DFT results

Compound & Symmetry & System & Functional & Remark & Result \\
\hline
perovskite potassium metatantalate & - & Pd at the Ta position, 1 out of 7 & PBEsol & doubtful & net spin moment of the cell 0.165 μB; largest spin moment on one atom 0.009 μB \\
BaIr2Sn2 intermetallic & P4/nmm, #129 & - & PET-MAD-S 1.6 (machine-learned potential) & - & lowest optical phonon at the zone centre (negative if imaginary) 42.74 cm⁻¹ \\
yttrium molybdenum nitride (YMoN3) & C2/c, #15 & (001) facet, 8.6 Å slab & N12 & - & theoretical smallest direct gap 1.409 eV \\
Sc4Ir3Ag intermetallic & R-3m, #166 & (11-20) facet, 11.4 Å slab & r2SCAN+SOC & doubtful: it includes the strain energy of another functional's geometry & surface energy 1.61 J/m² \\
potassium gold selenide (KAuSe) & Cmcm, #63 & Hg at the Au position, 1 out of 8 & r2SCAN+rVV10 & - & substitution energy 1.00 eV \\
Hg2Zn2SeTe3 (11-20) & P3m1, #156 & 4.4 Å slab & HSE06 & - & theoretical smallest direct gap 2.706 eV \\
rubidium magnesium iron hydride (Rb2MgFeH6) & P-3m1, #164 & neutral vacancy on the H sublattice, 60-atom cell, chemical potentials of the pure elements & PBEsol & - & defect formation energy 1.56 eV \\
KCN & Cc & (010) surface, 4.4 Å film & LDA & - & ionization potential 6.67 eV \\